Calculated properties

At the HSE06@PBE level, SnGeSi2O8 in C2 shows a computed band gap of 5.3 eV. According to PBE, a neutral vacant cobalt site (site 1 of 2) in TiMoCo6 in P-6m2 (24-atom supercell) has a density of states within about 0.4 eV of the Fermi level of 1.175 states/eV per atom, a spin polarisation near the Fermi level of -11.91 %, a net spin moment of the cell of 4.12 μB and a largest spin moment on one atom of 0.532 μB. At the PBE level, ZnGeCSe in R3m shows a lattice constant a of 3.526 Å and a lattice constant c of 18.88 Å. According to MACE-MPA-0 (machine-learned potential), GeSc2S4 in I-4m2 has a highest zone-centre vibration of the computed cell of 282.8 cm⁻¹. At the PBE+D3(BJ) level, a sheet of LaTe3 in Cmcm (1 layer) shows a mean distance to the nearest neighbour of 3.171 Å, a height between the outermost atoms of 9.434 Å and a lattice constant a of 4.390 Å. According to MACE-MPA-0 (machine-learned potential), Ni3Sn2Sb2 in C2/m has a lowest optical phonon at the zone centre (negative if imaginary) of 87.37 cm⁻¹. According to HSE06@PBE, the (11-20) Ga2AlP3 surface in P3m1 (t_film = 3.9 Å) has a computed band gap of 2.8 eV. According to PBE+D3(BJ), a phosphorus-for-selenium substitution (site 4 of 4) in ordered Hf0.5Zr0.5Se2 in P-3m1 (substituted fraction x = 1/24) has a substitution energy of 1.8 eV. According to PET-OMat-S (machine-learned potential), GaBP2 in P3m1 has a shear modulus (Hill average) of 74.31 GPa, a Young's modulus (Hill average) of 179.3 GPa, an elastic constant C11 of 183.5 GPa, an elastic constant C12 of 50.97 GPa, an elastic constant C13 of 42.15 GPa and an elastic constant C33 of 294.5 GPa. At the SevenNet-l3i5 (machine-learned potential) level, SnCa3Hf4O12 in Im-3 shows an energy of formation of -3.1 eV per atom. According to r2SCAN, the (110) rock salt RbBr surface (t_film = 12.4 Å) has a computed band gap of 4.4 eV. Experiment gives bulk RbBr (rocksalt, Fm-3m) a band gap of 7.4 eV. According to PBE, the (100) LaCuOS surface in P4/nmm (t_film = 6.0 Å) has a computed smallest direct gap of 1.419 eV. Experiment gives bulk LaCuOS (ZrCuSiAs type, P4/nmm) a band gap of 3.1 eV.